First-principles data

Q: What does r2SCAN + Landauer transport give for an interstitial nitrogen impurity at a Σ5 [001](310) symmetric tilt boundary in NiAl (CsCl structure) (3.86 solute atoms/nm²) (remark: this method missed its lab check on pure metals' clean boundaries; the solute changed the boundary's structure)?
A: The change in specific resistance relative to the clean grain boundary is 0.354 fΩ m², the specific resistance is 0.928 fΩ m², the mean probability of electron backscattering at the interface is 48.1 % and the Landauer G/A is 0.5187 ×10¹⁵ S/m².

Task: estimate the r2SCAN-D4//ωB97X-D3(BJ) result for the gas-phase dissociation SiMe3(OMe) → SiMe3 + OCH3 (remark: not checked against measurements).
Answer: bond dissociation energy at 0 K 4.70 eV

Task: estimate the PBEsol result for the solute element Ni at the (111)-oriented free surface of rhodium (Rh) (Fm-3m, #225) (unreconstructed stepped (332) surface, 12.3 Å wide terraces, close-packed B steps with triangular microfacets, one first-layer Rh at the terrace center replaced by Ni every 8.0 Å parallel to the step).
Answer: atomic magnetic moment of nickel 0.0 μB

Task: estimate the transition-state theory on rev-vdW-DF2//r2SCAN+rVV10 (no better than guessing on published processes) result for the initial uptake of bis(ethylcyclopentadienyl)ruthenium after the inhibitor methoxytrimethylsilane (100 Pa; a full layer wherever it stays) on bare Ru(0001) versus amorphous Si3N4 with 4.3 NH2 and 4.3 NH per nm² (precursor at 10 Pa) (remark: this method missed its lab check on sticking probabilities; first steps on ideal surfaces, not a film's selectivity; one patch of a glass that a learned potential made; the slab has a lower form; this approach missed its lab check on selectivity; uptake on Ru(0001) is rough; uptake on Si3N4 is rough).
Answer: orders of magnitude by which uptake on Ru(0001) is faster than on Si3N4 at 150 °C 11.4, orders of magnitude by which uptake on Ru(0001) is faster than on Si3N4 at 250 °C 9.2 and orders of magnitude by which uptake on Ru(0001) is faster than on Si3N4 at 350 °C 7.7